First-principles data

Al(acac)(CH3)2/Pt(111) adsorption complex, acac: acetylacetonate by optB88-vdW//rev-vdW-DF2 (remark: the same calculation in rev-vdW-DF2 missed its lab check; a bond is so stretched that an adsorbate may be little more than its pieces; some starts fell apart, so it may be short-lived) → binding energy to the surface (negative if bound) -1.72 eV, formation energy taking Al(s), CH4(g), H2O(g) and H2(g) as the reference states 2.59 eV